Computed values

At the r2SCAN ΔSCF level, Mg replacing Hf complexed with Sn replacing Hf in m-hafnium oxide (charge 0, atom: Sn with 6 O at 2.02 to 2.22 Å, part of the defect) (remark: such values missed their lab check, which had only other elements) shows a core-level Sn 3d binding-energy shift (relative to Sn on Hf's site at charge 0) of 0.24 eV, an initial-state part of the Sn 3d shift (relative to Sn on Hf's site at charge 0) of 0.24 eV and a final-state (screening) part of the Sn 3d shift (relative to Sn on Hf's site at charge 0) of 0.00 eV.

At the HSE06 ΔSCF on r2SCAN geometries level, Nb replacing Sn in rutile tin dioxide (charge +1, atom: Sn with 6 O at 2.04 to 2.12 Å, 3.2 Å from the defect) (remark: such values missed their lab check, which had only other elements) shows a core-level Sn 3d binding-energy shift (relative to the perfect crystal) of 0.52 eV.